Simulation summary

At the r²SCAN level, monoclinic Sr3Ni2Sn3 (space group C2/m, no. 12) shows an elastic stiffness C44 of 22.2 GPa, an elastic stiffness C55 of 9.2 GPa, an elastic stiffness C66 of 35.0 GPa, an elastic stiffness C15 of 2.6 GPa, an elastic stiffness C25 of -2.3 GPa and an elastic stiffness C35 of -1.5 GPa.

According to r2SCAN+rVV10, triclinic RbAuI6 (space group P-1, no. 2) has an elastic stiffness C24 of -0.7 GPa, an elastic stiffness C25 of -4.3 GPa, an elastic stiffness C26 of -3.3 GPa, an elastic stiffness C34 of -1.6 GPa, an elastic stiffness C35 of -2.9 GPa and an elastic stiffness C36 of 3.3 GPa.